Simulation summary

Formula	System	Method	pre-recoil F–Si bond distance between the kicked species and the surface [angstrom]	Bader effective charge of the struck fluorine atom before momentum transfer [e]
Si(111):H (1 H per top Si) after H → F exchange at 5.2 sites/nm²	recoil ejection of F from the surface, fluorine at the very top of the slab, attached through 1 F–Si bond, recoiling perpendicularly outward, 0 K, 1.15 nm² cell	r2SCAN	1.62	-0.85